Crystal, System, Method, Remark, Result
hydroxyl-covered monoclinic HfO2(-111) with OH densities of 2.3 nm⁻² (terminal) and 2.3 nm⁻² (bridging), "surface Hf atom (bonded to 6 O, and to O of the adsorbate; 1.8 Å below the adsorbate-free surface's top heavy atom; one of 2 alike) beside the adsorbed product of the step O-H* + SiPh(OMe)3 → O-SiPh(OMe)2* + MeOH, at a coverage of 0.76/nm²", r2SCAN ΔSCF on r2SCAN+rVV10 geometries, "its lab check passed, but had no case like this; its calibration, in a metal, may not carry over; the product may have lower forms; less sure for a transition metal in a compound", Hf 4f7/2 XPS binding energy referred to the vacuum level of the surface before adsorption and calibrated to a single measured peak 21.38 eV
low-cristobalite SiO2 (101) facet terminated by single silanols at 4.9/nm², "Hf atom (in C6H19GaHfN3O2; bonded to O and 3 N) of the adsorbed product of the step Ga-O-H* + Hf(NMe2)4 → Ga-O-Hf(NMe2)3* + HNMe2 (earlier: GaMe3 binds at O-H and loses Me as CH4, then H2O replaces the grafted group's Me with OH, releasing CH4 (twice)), at a coverage of 0.61/nm²", HSE06 ΔSCF on r2SCAN+rVV10 geometries, "its lab check passed, but had no case like this; its calibration, in a metal, may not carry over; the product may have lower forms; less sure for a transition metal in a compound", Hf 4f7/2 XPS binding energy referred to the vacuum level of the surface before adsorption and calibrated to a single measured peak 20.81 eV
Si(100)-(2×1) with one NH2 and one H coadsorbed on each dimer in a non-alternating arrangement along the row, "Hf atom (bonded to 4 Cl, and to 2 N of the surface) of intact adsorbed HfCl4, at a coverage of 0.85/nm²", HSE06 ΔSCF on r2SCAN+rVV10 geometries, "its lab check passed, but had no case like this; its calibration, in a metal, may not carry over; less sure, as electrons probably drifted into a level that the hole pulls down; less sure for a transition metal in a compound", Hf 4f7/2 XPS binding energy referred to the vacuum level of the surface before adsorption and calibrated to a single measured peak 21.21 eV
gaseous tetrakis(dimethylamido)hafnium (Hf(NMe2)4), "Hf atom (bonded to 4 N), isolated molecule", RPBE ΔSCF on r2SCAN+rVV10 geometries, "its lab check passed, but lacked some of these elements; its calibration, in a metal, may not carry over; less sure for a transition metal in a compound", hafnium 4f7/2 ionisation energy referred to the vacuum level and calibrated against one measured line 20.01 eV
clean (110) surface of molybdenum, "Hf atom (bonded to 4 O, and to Mo of the surface) of intact adsorbed Hf(OMe)4, at a coverage of 0.89/nm²", RPBE ΔSCF on r2SCAN+rVV10 geometries, "its lab check passed, but had no case like this; its calibration, in a metal, may not carry over; less sure for a transition metal in a compound", BE(Hf 4f7/2) relative to the Fermi edge with single-line experimental calibration 15.07 eV
hydroxylated (0001) surface of α-Al2O3 with a bridging OH density of 15.3 nm⁻², "Hf atom (in C9H24HfN3; bonded to 3 N, and to 3 O of the surface) of the adsorbed product of the step O-H* + Hf(NEtMe)4 → O-Hf(NEtMe)3* + HNEtMe, at a coverage of 0.73/nm²", HSE06 ΔSCF on r2SCAN+rVV10 geometries, "its lab check passed, but had no case like this; its calibration, in a metal, may not carry over; the product may have lower forms; less sure for a transition metal in a compound", Hf 4f7/2 XPS binding energy referred to the vacuum level of the surface before adsorption and calibrated to a single measured peak 19.15 eV
β-Si3N4(0001) termination carrying 6.0 NH2 + 6.0 NH per nm², "Hf atom (bonded to 4 O, and to N of the surface) of intact adsorbed Hf(OMe)4, at a coverage of 0.67/nm²", PBEsol ΔSCF on r2SCAN+rVV10 geometries, "its lab check passed, but had no case like this; its calibration, in a metal, may not carry over; less sure for a transition metal in a compound", Hf 4f7/2 XPS binding energy referred to the vacuum level of the surface before adsorption and calibrated to a single measured peak 19.85 eV
"AlN(10-10) fully covered with Al-OH and N-H groups (one OH per top Al, one H per top N)", "Hf atom (bonded to 4 Cl, and to 2 O of the surface) of intact adsorbed HfCl4, at a coverage of 1.08/nm²", HSE06 ΔSCF on r2SCAN+rVV10 geometries, "its lab check passed, but had no case like this; the surface is metastable, as it has a lower form; its calibration, in a metal, may not carry over; less sure for a transition metal in a compound", Hf 4f7/2 XPS binding energy referred to the vacuum level of the surface before adsorption and calibrated to a single measured peak 21.96 eV
clean (0001) surface of cobalt, "Hf atom (in Cl3Hf; bonded to 3 Cl, and to 2 Co of the surface) of the adsorbed product of the step HfCl4 → HfCl3* + Cl*, at a coverage of 1.19/nm²", r2SCAN ΔSCF on r2SCAN+rVV10 geometries, "its lab check passed, but had no case like this; its calibration, in a metal, may not carry over; the product may have lower forms; less sure for a transition metal in a compound", BE(Hf 4f7/2) relative to the Fermi edge with single-line experimental calibration 15.78 eV